Computed values

compound	space group	method	remark	highest optical phonon frequency at Γ [1/cm]
SrCdSn	P63mc	r²SCAN	without LO-TO splitting	147
Cd3ZnO4	P-43m	HSE	without LO-TO splitting	510